Relaxed structures from a DFT study of a Ge dangling bond (backed by two Ge and one O) near the interface of GeO2 on Ge(001)

They can include metastable forms and reference structures, such as a clean host or a free molecule. Learned potentials proposed many of the starting structures, and made any amorphous part.

A reaction's end (Ge124H9NO63), relaxed in r2SCAN:
197
Lattice="11.3532 0 0 0 11.3532 0 0.4811 -0.3806 28.5721" pbc="T T T"
H 4.351 9.255 0.045
O 5.004 4.83 0.085
O 5.805 0.565 0.584
O 3.153 2.839 0.797
O 8.561 8.226 0.767
H 11.129 5.451 1.031
Ge 7.22 1.375 1.314
Ge 2.03 7.439 1.289
Ge 9.751 9.467 1.285
Ge 1.96 1.659 1.408
Ge 4.275 4.034 1.492
Ge 10.173 4.371 1.528
Ge 3.858 9.17 1.472
Ge 7.44 7.112 1.651
Ge 0.18 8.402 2.638
Ge 8.604 11.189 2.634
Ge 0.172 2.756 2.736
Ge 2.94 5.636 2.738
Ge 3.039 11.188 2.677
Ge 5.905 2.797 2.814
Ge 5.724 8.361 2.846
Ge 8.726 5.601 3.019
Ge 4.468 1.27 4.134
Ge 10.058 1.275 4.07
Ge 1.503 9.896 4.122
Ge 1.536 4.208 4.177
Ge 10.197 7.061 4.25
Ge 7.173 9.872 4.153
Ge 7.237 4.182 4.303
Ge 4.38 6.92 4.267
Ge 3.002 2.739 5.516
Ge 8.687 2.703 5.579
Ge 2.937 8.441 5.556
Ge 8.657 8.474 5.553
Ge 0.096 11.271 5.57
Ge 5.832 11.272 5.634
Ge 0.179 5.599 5.662
Ge 5.794 5.559 5.7
Ge 1.543 1.353 6.95
Ge 7.256 1.332 7.034
Ge 4.371 4.12 7.048
Ge 10.073 4.161 7.006
Ge 1.576 7.03 7.046
Ge 7.245 7.049 6.994
Ge 4.372 9.845 6.992
Ge 10.042 9.869 7.023
Ge 2.951 -0.067 8.376
Ge 5.818 2.731 8.447
Ge 0.148 2.759 8.413
Ge 2.977 5.591 8.447
Ge 8.639 5.604 8.391
Ge 5.806 8.443 8.417
Ge 11.47 8.437 8.427
Ge 8.646 -0.075 8.466
Ge 4.358 1.325 9.834
Ge 7.221 4.211 9.82
Ge 4.398 7.023 9.847
Ge 10.039 7.009 9.836
Ge 1.553 9.87 9.811
Ge 10.08 1.359 9.852
Ge 1.547 4.172 9.855
Ge 7.199 9.866 9.864
Ge 11.511 -0.075 11.237
Ge 8.651 2.817 11.226
Ge 11.47 5.599 11.243
Ge 2.981 8.476 11.24
Ge 5.738 -0.091 11.268
Ge 2.976 2.76 11.275
Ge 5.78 5.582 11.258
Ge 8.617 8.429 11.26
Ge 7.137 1.438 12.565
Ge 1.551 7.041 12.614
Ge 10.085 9.861 12.625
Ge 1.592 1.296 12.687
Ge 4.378 4.183 12.724
Ge 10.078 4.194 12.691
Ge 7.157 7.017 12.664
Ge 4.336 9.872 12.763
Ge 8.584 0.004 13.841
Ge 8.61 5.639 14.04
Ge 11.53 2.719 14.057
Ge 2.924 5.641 14.08
Ge 5.737 8.402 14.145
Ge 11.531 8.444 14.064
Ge 5.75 2.725 14.154
Ge 2.979 -0.025 14.252
Ge 10.014 1.285 15.332
Ge 7.238 9.953 15.286
Ge 10.021 7.075 15.421
Ge 1.524 4.2 15.49
Ge 7.227 4.207 15.456
Ge 4.221 7.05 15.641
Ge 1.502 9.859 15.641
Ge 4.309 1.448 15.754
Ge 9.08 9.031 16.545
Ge 8.882 2.924 16.721
Ge 11.152 5.404 16.736
Ge 10.845 10.815 16.699
Ge 5.943 -0.078 16.819
Ge 5.689 5.483 16.836
Ge 3.164 3.362 17.18
Ge 2.929 8.582 17.225
O 10.006 4.163 17.268
O 4.806 4.059 17.461
H 6.877 0.71 17.736
H 2.436 5.97 18.035
H 11.586 5.97 18.069
O 6.487 6.426 18.128
O 8.36 8.842 18.169
O 10.848 0.21 18.327
O 8.495 2.145 18.278
Ge 4.769 9.771 18.331
N 2.558 5.032 18.407
O 2.619 2.322 18.538
O 2.025 7.706 18.576
H 1.702 4.846 18.925
H 3.299 5.087 19.105
O 4.02 11.062 19.283
O 10.68 7.659 19.425
O 6.976 3.98 19.625
O 5.484 8.695 19.57
Ge 6.381 7.2 19.695
Ge 9.152 8.501 19.683
Ge 8.405 2.966 19.806
Ge 0.95 8.182 19.889
Ge 11 10.927 19.934
O 1.077 9.915 19.954
O 9.881 3.837 20.116
Ge 2.712 2.746 20.232
O 4.068 3.856 20.37
O 7.95 7.506 20.456
O 9.596 10.004 20.48
O 1.332 3.709 20.711
Ge 5.689 4.345 20.759
O 5.597 6.089 20.833
Ge 4.073 0.103 20.962
O 11.339 0.923 20.962
O 8.159 1.841 21.126
O 2.861 1.332 21.214
O 5.674 0.694 21.345
Ge 11.071 3.854 21.385
O 1.327 7.583 21.487
O 3.635 10.059 21.883
O 10.945 5.452 22.018
Ge 6.712 1.86 22.117
O 6.104 3.509 22.24
O 5.773 8.294 22.599
Ge 11.196 1.133 22.699
O 10.715 2.812 22.737
Ge 0.487 6.722 22.778
Ge 4.526 9.388 23.211
O 10.033 -0.006 23.26
O 3.429 2.803 23.567
O 10.506 7.541 23.616
O 1.265 0.952 23.704
O 7.123 1.436 23.74
O 7.782 6.35 23.755
Ge 6.192 7.095 23.83
O 1.77 6.207 23.859
H 3.941 3.516 23.969
O 4.743 6.064 24.014
O 5.111 10.77 24.112
O 3.318 8.558 24.159
Ge 2.147 2.188 24.579
Ge 9.319 6.703 24.634
Ge 3.243 6.864 24.574
Ge 6.634 0.037 24.657
O 7.986 10.278 24.689
Ge 9.576 -0.326 24.928
O 1.101 3.53 24.948
O 10.144 5.231 25.099
O 6.103 8.21 25.191
O 10.597 9.748 25.502
H 9.558 0.907 25.807
O 2.893 1.424 25.959
Ge 11.299 4.274 26.006
O 8.813 7.622 26.053
O 6.451 0.65 26.285
O 3.115 6.621 26.3
O 1.78 10.096 26.523
Ge 7.167 8.009 26.552
O 10.399 2.982 26.786
O 0.481 7.673 26.894
Ge 11.575 9.394 26.88
Ge 2.699 0.108 27.073
O 0.883 5.064 27.263
O 6.439 6.599 27.27
Ge 1.764 6.59 27.448
O 6.965 9.448 27.525
O 4.24 10.743 27.479
O 8.129 4.341 27.636
Ge 5.976 10.921 27.563
Ge 9.369 3.221 28.203
Ge 6.961 5.396 28.436
O 10.803 9.889 28.375
O 1.789 0.667 28.459
O 8.616 1.649 28.511

A reaction's end (Ge124H9NO63), relaxed in r2SCAN:
197
Lattice="11.3532 0 0 0 11.3532 0 0.4811 -0.3806 28.5721" pbc="T T T"
O 5.01 4.814 0.101
H 4.354 9.271 0.057
O 5.789 0.557 0.584
O 3.162 2.817 0.817
O 8.577 8.223 0.781
H 11.146 5.417 1.012
Ge 7.212 1.363 1.307
Ge 2.031 7.432 1.28
Ge 9.759 9.468 1.306
Ge 1.97 1.643 1.441
Ge 4.281 4.019 1.508
Ge 10.182 4.349 1.525
Ge 3.864 9.162 1.483
Ge 7.451 7.106 1.652
Ge 0.194 8.391 2.65
Ge 8.604 11.184 2.644
Ge 2.945 5.627 2.739
Ge 3.055 11.171 2.703
Ge 0.181 2.743 2.754
Ge 5.917 2.781 2.827
Ge 5.735 8.349 2.854
Ge 8.742 5.588 3.018
Ge 10.072 1.253 4.084
Ge 1.524 9.871 4.144
Ge 4.492 1.248 4.155
Ge 1.555 4.191 4.188
Ge 7.189 9.853 4.166
Ge 7.262 4.161 4.312
Ge 4.397 6.899 4.271
Ge 10.218 7.038 4.259
Ge 3.025 2.719 5.529
Ge 8.712 2.68 5.596
Ge 2.963 8.414 5.575
Ge 8.681 8.451 5.563
Ge 0.115 11.248 5.586
Ge 5.815 5.538 5.707
Ge 0.205 5.577 5.679
Ge 5.857 11.248 5.656
Ge 1.572 1.326 6.963
Ge 10.111 4.126 7.024
Ge 7.275 7.02 7.005
Ge 4.404 9.813 7.012
Ge 10.07 9.839 7.041
Ge 7.289 1.302 7.055
Ge 4.399 4.094 7.063
Ge 1.609 6.998 7.07
Ge 2.98 -0.098 8.388
Ge 0.189 2.724 8.441
Ge 8.675 5.569 8.396
Ge 0.148 8.404 8.445
Ge 5.846 8.413 8.437
Ge 8.683 -0.105 8.491
Ge 5.851 2.704 8.461
Ge 3.012 5.556 8.479
Ge 4.391 1.292 9.843
Ge 7.276 4.167 9.83
Ge 10.074 6.964 9.848
Ge 1.593 9.832 9.826
Ge 10.131 1.312 9.883
Ge 1.585 4.133 9.896
Ge 4.456 6.979 9.873
Ge 7.241 9.83 9.893
Ge 8.708 2.782 11.247
Ge 3.026 8.433 11.246
Ge 0.205 -0.132 11.275
Ge 5.775 -0.112 11.282
Ge 3.027 2.713 11.309
Ge 5.862 5.541 11.28
Ge 11.491 5.558 11.276
Ge 8.663 8.378 11.279
Ge 7.198 1.4 12.58
Ge 1.594 7.002 12.617
Ge 1.621 1.262 12.723
Ge 4.46 4.14 12.733
Ge 10.108 4.15 12.747
Ge 7.234 6.965 12.715
Ge 10.137 9.78 12.659
Ge 4.385 9.829 12.761
Ge 8.616 -0.075 13.84
Ge 2.99 5.597 14.041
Ge 11.565 2.68 14.106
Ge 8.681 5.608 14.149
Ge 5.78 8.359 14.143
Ge 11.589 8.364 14.12
Ge 5.894 2.747 14.193
Ge 3.001 -0.116 14.263
Ge 10.009 1.219 15.325
Ge 7.324 9.842 15.302
Ge 1.674 4.134 15.463
Ge 7.298 4.232 15.639
Ge 10.188 6.934 15.562
Ge 4.239 7.028 15.601
Ge 4.533 1.251 15.653
Ge 1.555 9.78 15.706
Ge 9.201 8.957 16.555
Ge 10.9 10.792 16.697
Ge 8.982 2.869 16.778
Ge 3.325 3.01 16.91
Ge 11.369 5.205 16.864
Ge 5.573 5.488 16.912
Ge 6.032 11.102 16.899
O 10.512 3.668 17.11
Ge 2.919 8.404 17.285
O 4.509 4.2 17.513
H 6.914 0.592 17.818
H 8.398 6.654 17.869
N 8.722 5.716 18.064
O 8.384 8.815 18.154
O 10.832 0.204 18.317
O 8.454 2.172 18.335
H 0.469 5.607 18.253
O 6.032 6.54 18.294
O 2.499 2.502 18.399
Ge 4.665 9.74 18.399
H 7.957 5.292 18.576
O 2.023 7.457 18.578
H 9.489 5.786 18.724
O 3.923 -0.225 19.225
O 10.622 7.56 19.435
O 6.832 3.984 19.632
Ge 9.139 8.495 19.698
O 5.424 8.84 19.747
O 1.085 9.778 19.725
Ge 0.931 8.041 19.829
Ge 8.29 2.991 19.853
Ge 6.249 7.306 19.863
Ge 11.067 10.858 19.888
Ge 2.65 2.991 20.065
O 9.728 3.933 20.145
O 3.915 4.179 20.262
O 7.884 7.586 20.49
O 9.655 9.975 20.478
O 1.208 3.831 20.552
Ge 5.548 4.433 20.767
Ge 3.974 0.242 20.896
O 11.49 0.795 20.951
O 2.894 1.593 21.08
O 5.668 6.153 21.067
O 8.06 1.898 21.185
O 5.615 0.695 21.31
Ge 11.011 3.896 21.334
O 1.256 7.596 21.489
O 3.495 10.244 21.882
Ge 6.576 1.896 22.123
O 10.865 5.449 22.074
O 5.897 3.511 22.21
O 10.71 2.765 22.622
O 5.682 8.423 22.576
Ge 11.248 1.105 22.656
Ge 0.417 6.741 22.782
O 10.069 -0.013 23.235
Ge 4.411 9.507 23.166
O 3.422 2.843 23.62
O 10.437 7.576 23.606
O 1.305 0.976 23.682
O 7.703 6.424 23.7
O 6.991 1.508 23.753
Ge 6.111 7.177 23.766
O 1.693 6.256 23.883
H 3.941 3.545 24.031
O 4.664 6.147 23.959
O 3.213 8.632 24.088
O 5.021 10.829 24.137
Ge 3.176 6.944 24.543
Ge 2.114 2.233 24.596
Ge 9.238 6.73 24.602
O 7.93 10.339 24.609
Ge 6.563 0.078 24.652
Ge 9.527 -0.285 24.885
O 1.004 3.546 24.885
O 10.057 5.254 25.082
O 6.03 8.237 25.174
O 10.481 9.779 25.549
H 9.497 0.971 25.73
O 2.812 1.512 26.026
Ge 11.241 4.313 25.971
O 8.737 7.625 26.034
O 6.421 0.659 26.295
O 3.082 6.716 26.275
Ge 7.091 8.006 26.531
O 1.701 10.184 26.47
O 10.378 3.009 26.777
O 11.801 7.727 26.901
Ge 11.525 9.445 26.882
Ge 2.656 0.144 27.082
O 0.857 5.107 27.205
O 6.386 6.597 27.276
Ge 1.733 6.632 27.422
O 6.914 9.446 27.507
O 4.195 10.756 27.467
O 8.125 4.355 27.642
Ge 5.935 10.923 27.562
Ge 9.357 3.223 28.202
Ge 6.949 5.405 28.435
O 10.804 9.918 28.41
O 1.775 0.641 28.508
O 8.598 1.651 28.504

A reaction's end (Ge124H9NO63), relaxed in r2SCAN:
197
Lattice="11.3532 0 0 0 11.3532 0 0.4811 -0.3806 28.5721" pbc="T T T"
H 4.281 9.338 0.043
O 4.988 4.853 0.142
O 10.695 10.191 0.062
O 5.76 0.529 0.535
O 3.155 2.835 0.837
O 8.616 8.245 0.779
H 11.121 5.411 0.984
Ge 7.163 1.328 1.302
Ge 1.991 7.445 1.26
Ge 1.963 1.655 1.447
Ge 9.801 9.45 1.398
Ge 4.265 4.038 1.536
Ge 10.163 4.359 1.537
Ge 3.829 9.184 1.478
Ge 7.461 7.136 1.629
Ge 2.916 5.652 2.742
Ge 0.19 8.364 2.729
Ge 3.029 11.184 2.719
Ge 8.585 11.19 2.654
Ge 0.169 2.759 2.76
Ge 5.897 2.776 2.829
Ge 5.725 8.372 2.827
Ge 8.728 5.614 3.022
Ge 10.052 1.276 4.088
Ge 4.469 1.262 4.17
Ge 1.536 4.213 4.2
Ge 1.513 9.886 4.171
Ge 7.17 9.865 4.174
Ge 7.244 4.176 4.302
Ge 4.384 6.931 4.258
Ge 10.197 7.029 4.311
Ge 3.008 2.745 5.54
Ge 8.696 2.711 5.599
Ge 2.962 8.443 5.586
Ge 8.659 8.472 5.583
Ge 0.095 11.274 5.595
Ge 0.19 5.581 5.716
Ge 5.798 5.563 5.696
Ge 5.842 11.268 5.666
Ge 1.55 1.357 6.974
Ge 10.08 4.15 7.049
Ge 7.246 7.046 7.014
Ge 4.387 9.845 7.029
Ge 7.271 1.338 7.058
Ge 4.382 4.133 7.066
Ge 1.599 7.035 7.077
Ge 10.049 9.874 7.051
Ge 2.965 -0.059 8.403
Ge 8.653 5.615 8.416
Ge 8.664 -0.062 8.498
Ge 0.163 2.755 8.451
Ge 5.839 2.75 8.463
Ge 2.999 5.6 8.486
Ge 5.822 8.444 8.451
Ge 11.491 8.449 8.45
Ge 4.383 1.341 9.846
Ge 7.242 4.224 9.849
Ge 1.566 9.885 9.845
Ge 10.102 1.363 9.899
Ge 1.558 4.182 9.886
Ge 4.426 7.028 9.897
Ge 10.066 7.018 9.856
Ge 7.222 9.869 9.89
Ge 5.772 -0.064 11.282
Ge 11.529 -0.067 11.294
Ge 3 2.771 11.288
Ge 8.689 2.851 11.26
Ge 5.831 5.597 11.311
Ge 11.48 5.607 11.282
Ge 8.657 8.441 11.28
Ge 2.99 8.484 11.271
Ge 7.19 1.458 12.582
Ge 1.606 1.343 12.72
Ge 4.386 4.198 12.738
Ge 7.246 7.025 12.711
Ge 1.553 7.053 12.651
Ge 10.098 9.863 12.68
Ge 10.094 4.223 12.766
Ge 4.368 9.895 12.755
Ge 8.634 0.05 13.895
Ge 5.809 2.769 14.145
Ge 11.568 2.77 14.126
Ge 2.956 5.67 14.098
Ge 5.806 8.441 14.102
Ge 11.528 8.433 14.123
Ge 2.966 -0.043 14.242
Ge 8.668 5.667 14.184
Ge 7.269 9.98 15.291
Ge 10.085 1.303 15.408
Ge 7.212 4.226 15.549
Ge 1.625 4.215 15.564
Ge 4.308 7.115 15.554
Ge 10.087 7.105 15.629
Ge 1.521 9.852 15.643
Ge 4.475 1.316 15.66
Ge 9.083 9.122 16.618
Ge 8.893 2.927 16.742
Ge 10.93 10.83 16.786
Ge 5.939 -0.198 16.92
Ge 11.284 5.375 16.916
Ge 5.622 5.541 16.868
Ge 3.329 3.094 16.956
Ge 2.895 8.434 17.119
O 9.994 4.206 17.257
O 4.508 4.306 17.519
H 6.803 0.652 17.849
O 1.944 7.218 18.019
O 6.378 6.473 18.19
O 8.187 9.193 18.178
O 8.522 2.139 18.295
Ge 4.577 9.716 18.366
O 11.121 0.08 18.458
O 2.515 2.561 18.451
N 0.333 5.559 18.793
O 10.336 7.684 18.81
H 1.101 4.941 19.041
H 10.854 5.169 19.249
Ge 0.686 7.447 19.34
O 3.842 11.07 19.259
O 1.164 9.195 19.446
O 6.881 3.953 19.548
Ge 9.066 8.609 19.579
O 5.372 8.74 19.632
Ge 6.317 7.277 19.749
Ge 8.328 2.969 19.809
Ge 11.405 10.453 19.891
Ge 2.749 2.959 20.137
O 9.806 3.826 20.218
O 3.929 4.24 20.234
O 7.904 7.633 20.423
O 9.855 9.855 20.514
O 1.244 3.65 20.689
Ge 5.603 4.411 20.682
Ge 4.036 0.167 20.922
O 5.743 6.128 20.962
O 0.791 0.133 21.073
O 8.068 1.853 21.115
O 0.68 7.189 21.119
O 3.145 1.638 21.176
H 3.591 7.106 21.22
H 3.049 7.614 21.212
O 5.709 0.54 21.297
Ge 11.03 3.565 21.465
O 3.509 10.213 21.926
Ge 6.594 1.841 22.055
O 5.889 3.444 22.104
O 10.712 2.153 22.407
O 10.868 4.946 22.482
Ge 11.625 0.675 22.645
O 5.68 8.385 22.552
Ge 11.63 6.505 22.659
Ge 4.445 9.477 23.197
O 10.605 10.828 23.366
O 10.351 7.377 23.527
O 1.64 0.965 23.677
O 6.981 1.535 23.71
O 3.433 3.097 23.7
O 1.687 6.275 23.678
O 7.626 6.295 23.669
Ge 6.073 7.115 23.724
O 4.612 6.106 23.886
H 3.926 3.801 24.138
O 3.234 8.628 24.127
O 5.082 10.802 24.144
O 8.021 10.369 24.403
Ge 3.121 6.916 24.452
Ge 6.64 0.072 24.59
Ge 2.18 2.328 24.625
Ge 9.157 6.6 24.569
Ge 9.618 -0.313 24.805
O 0.853 3.451 24.829
O 6.014 8.185 25.128
O 9.883 5.133 25.184
H 9.56 1.124 25.28
Ge 11.169 4.253 25.974
O 8.7 7.582 25.955
O 10.161 9.938 26.037
O 2.862 1.671 26.097
O 3.022 6.588 26.171
O 6.545 0.6 26.256
O 1.592 10.395 26.337
Ge 7.07 7.962 26.486
O 0.526 7.816 26.732
O 10.382 2.943 26.841
Ge 2.667 0.223 27.041
Ge 11.557 9.518 26.951
O 0.773 5.134 27.156
O 6.379 6.552 27.241
Ge 1.693 6.639 27.343
O 4.196 10.767 27.337
O 6.871 9.391 27.473
Ge 5.94 10.897 27.499
O 8.087 4.293 27.676
Ge 9.337 3.183 28.238
Ge 6.946 5.401 28.436
O 1.813 0.643 28.506
O 8.6 1.604 28.535

A reaction's end (Ge124H9NO63), relaxed in r2SCAN:
197
Lattice="11.3532 0 0 0 11.3532 0 0.4811 -0.3806 28.5721" pbc="T T T"
O 5.005 4.824 0.098
H 4.352 9.262 0.053
O 5.779 0.561 0.601
O 3.165 2.817 0.808
O 8.577 8.219 0.778
H 11.139 5.414 0.994
Ge 7.213 1.36 1.314
Ge 2.032 7.429 1.286
Ge 9.761 9.46 1.31
Ge 1.972 1.642 1.429
Ge 4.281 4.019 1.503
Ge 10.182 4.349 1.528
Ge 3.866 9.158 1.481
Ge 7.454 7.102 1.656
Ge 8.605 11.179 2.644
Ge 0.184 2.741 2.748
Ge 2.946 5.623 2.74
Ge 0.195 8.389 2.652
Ge 3.055 11.171 2.695
Ge 5.918 2.785 2.824
Ge 5.737 8.346 2.853
Ge 8.746 5.588 3.022
Ge 4.492 1.249 4.147
Ge 10.073 1.253 4.08
Ge 1.526 9.872 4.14
Ge 1.554 4.189 4.187
Ge 7.189 9.851 4.165
Ge 7.262 4.162 4.311
Ge 4.398 6.897 4.27
Ge 10.221 7.039 4.261
Ge 3.025 2.717 5.524
Ge 8.711 2.68 5.592
Ge 2.963 8.413 5.571
Ge 8.68 8.45 5.562
Ge 0.116 11.246 5.582
Ge 5.855 11.249 5.649
Ge 5.815 5.537 5.706
Ge 0.204 5.577 5.677
Ge 1.572 1.326 6.956
Ge 7.289 1.301 7.049
Ge 10.102 4.134 7.019
Ge 7.275 7.019 7.002
Ge 4.403 9.815 7.005
Ge 10.07 9.837 7.036
Ge 4.399 4.093 7.059
Ge 1.61 6.996 7.066
Ge 2.98 -0.099 8.383
Ge 0.184 2.731 8.421
Ge 8.668 5.573 8.404
Ge 0.147 8.4 8.439
Ge 5.845 8.414 8.428
Ge 8.68 -0.11 8.484
Ge 5.853 2.705 8.454
Ge 3.012 5.555 8.475
Ge 4.399 1.288 9.833
Ge 7.263 4.17 9.836
Ge 1.59 9.83 9.817
Ge 10.126 1.325 9.858
Ge 1.578 4.13 9.882
Ge 4.457 6.983 9.864
Ge 10.075 6.969 9.852
Ge 7.242 9.821 9.888
Ge 0.2 -0.112 11.244
Ge 8.704 2.777 11.237
Ge 3.026 8.433 11.237
Ge 5.779 -0.121 11.273
Ge 3.025 2.711 11.285
Ge 11.487 5.549 11.271
Ge 5.848 5.551 11.287
Ge 8.661 8.38 11.29
Ge 7.185 1.404 12.57
Ge 1.588 7.005 12.602
Ge 10.123 9.839 12.64
Ge 1.634 1.249 12.699
Ge 4.418 4.15 12.722
Ge 10.088 4.153 12.74
Ge 7.249 6.948 12.727
Ge 4.384 9.828 12.756
Ge 8.605 -0.04 13.876
Ge 0.252 8.435 14.049
Ge 11.57 2.667 14.059
Ge 5.873 2.765 14.142
Ge 2.957 5.604 14.062
Ge 5.781 8.354 14.126
Ge 8.641 5.543 14.184
Ge 2.994 -0.123 14.267
Ge 7.293 9.856 15.306
Ge 10.093 1.188 15.351
Ge 10.19 7.017 15.424
Ge 1.606 4.127 15.475
Ge 4.53 1.281 15.611
Ge 4.319 6.965 15.595
Ge 7.38 4.008 15.663
Ge 1.6 9.721 15.721
Ge 9.14 8.895 16.53
Ge 10.889 10.641 16.68
Ge 5.714 5.401 16.84
Ge 11.336 5.396 16.804
Ge 6.028 -0.197 16.881
Ge 3.368 3.059 16.892
Ge 9.292 2.839 16.953
O 9.759 4.565 17.024
Ge 3.017 8.339 17.275
O 4.497 4.272 17.528
H 0.631 2.532 17.619
H 6.933 0.648 17.777
N 11.061 2.509 18.04
O 6.306 6.489 18.135
H 0.564 5.582 18.193
O 8.475 8.753 18.183
O 10.71 -0.128 18.387
O 8.433 2.225 18.404
O 2.56 2.488 18.387
Ge 4.737 9.728 18.38
H 10.964 1.576 18.452
O 2.163 7.369 18.585
H 11.067 3.201 18.783
O 3.971 11.081 19.245
O 10.744 7.389 19.35
O 6.744 4.009 19.625
O 5.594 8.795 19.64
Ge 6.353 7.219 19.717
Ge 9.239 8.26 19.668
Ge 1.027 7.899 19.815
O 1.159 9.645 19.774
Ge 8.221 3.089 19.889
Ge 11.072 10.613 19.979
Ge 2.625 2.96 20.072
O 9.693 4.002 20.183
O 3.825 4.185 20.329
O 7.977 7.33 20.414
O 1.098 3.724 20.453
O 9.742 9.658 20.614
Ge 5.478 4.471 20.765
Ge 3.981 0.23 20.903
O 11.445 0.657 20.925
O 5.566 6.202 20.928
O 2.83 1.534 21.05
O 8.021 2.014 21.245
O 5.587 0.78 21.326
Ge 10.975 3.884 21.378
O 1.322 7.458 21.484
O 3.534 10.225 21.89
Ge 6.53 1.98 22.165
O 5.842 3.595 22.238
O 10.906 5.386 22.203
Ge 11.249 1.032 22.628
O 10.691 2.683 22.592
O 5.731 8.438 22.599
Ge 0.475 6.708 22.831
O 10.07 -0.069 23.232
Ge 4.448 9.507 23.185
O 3.388 2.82 23.576
O 10.502 7.567 23.641
O 1.31 0.933 23.65
O 7.749 6.451 23.715
O 6.943 1.571 23.791
Ge 6.159 7.205 23.796
O 1.75 6.235 23.934
H 3.91 3.528 23.972
O 4.719 6.161 23.981
O 3.245 8.629 24.1
O 5.027 10.846 24.15
Ge 2.099 2.199 24.572
Ge 9.28 6.74 24.63
Ge 3.232 6.948 24.576
O 7.923 10.382 24.625
Ge 6.557 0.12 24.674
Ge 9.534 -0.281 24.893
O 0.969 3.496 24.86
O 10.066 5.252 25.125
O 6.063 8.261 25.203
O 10.471 9.776 25.569
H 9.543 0.993 25.71
O 2.817 1.488 25.995
Ge 11.261 4.296 25.982
O 8.767 7.638 26.056
O 6.418 0.677 26.324
O 3.13 6.739 26.31
O 1.703 10.172 26.463
Ge 7.123 8.018 26.56
O 10.394 3.002 26.798
O 0.464 7.709 26.889
Ge 11.532 9.429 26.885
Ge 2.661 0.133 27.072
O 0.918 5.084 27.183
O 6.411 6.603 27.282
Ge 1.756 6.627 27.427
O 6.938 9.46 27.533
O 4.199 10.746 27.462
O 8.121 4.34 27.645
Ge 5.938 10.924 27.578
Ge 9.356 3.215 28.212
Ge 6.955 5.399 28.441
O 10.825 9.902 28.417
O 1.78 0.649 28.49
O 8.601 1.64 28.507
